First-principles data

optB88-vdW//rev-vdW-DF2 gives CNH adsorbed on Si-terminated IrSi(011) (axes b < a < c) (remark: the same calculation in rev-vdW-DF2 missed its lab check) an E_f [CH4(g)/NH3(g)/H2(g) reference] of 1.64 eV.
optB88-vdW//rev-vdW-DF2 gives CH3CH adsorbed on the Al-terminated Al3Ti(110) surface (remark: the same calculation in rev-vdW-DF2 missed its lab check) an E_f (vs. CH4(g), H2(g)) of 1.51 eV.
rev-vdW-DF2 gives PO adsorbed on the Al-terminated Al3Ta(110) surface (remark: this method missed its lab check) an E_f [H2O(g)/PH3(g)/H2(g) reference] of -1.01 eV.
HISS predicts that interstitial O2 in amorphous In-Zn-O (In:Zn = 1:5) (at a site beside a void where it rests at charge 0 as a triplet O2 molecule, with O bonded to In at 2.62 Å, and O bonded to Zn at 2.44 Å, Fermi level at the conduction band minimum, against O2 gas) (remark: a learned potential made the glass; not checked against measurements, and a related check on crystals missed; without dispersion; one site in one model) has an energy of formation for charge state 0 of 0.99 eV.
optB88-vdW//rev-vdW-DF2 predicts that CH3C(CH)C(CH2)CH3 on the (10-11) surface of ruthenium (remark: the same calculation in rev-vdW-DF2 missed its lab check) has an E_f (vs. CH4(g), H2(g)) of 3.48 eV.
r2SCAN+rVV10//rev-vdW-DF2 predicts that CCCC* on the Ni-terminated δ-Ni2Si(100) surface (axes b < a < c) (remark: the same calculation in rev-vdW-DF2 missed its lab check) has an E_f (vs. CH4(g), H2(g)) of 8.55 eV.
optB88-vdW//rev-vdW-DF2 gives CH3C(N)N on the (0001) surface of cobalt (remark: the same calculation in rev-vdW-DF2 missed its lab check) an E_f [CH4(g)/NH3(g)/H2(g) reference] of 2.22 eV.
r2SCAN+rVV10//rev-vdW-DF2 predicts that CH3CO adsorbed on CoSi2(110) exposing both Co and Si atoms (remark: the same calculation in rev-vdW-DF2 missed its lab check) has an E_f [CH4(g)/H2O(g)/H2(g) reference] of 1.60 eV.